* a C vacancy near the interface of SiO2 on 4H-SiC(11-20), 6.9 Å into the 4H-SiC from interface 1, at a site bonded to 4 Si: r²SCAN (remark: one site in one model; a metastable level in HSE06; the same calculation in HSE06 missed its lab check) ε(0/-1) − E_VBM, 4H-SiC 2.35 eV, ε(-1/-2) − E_VBM, 4H-SiC 2.32 eV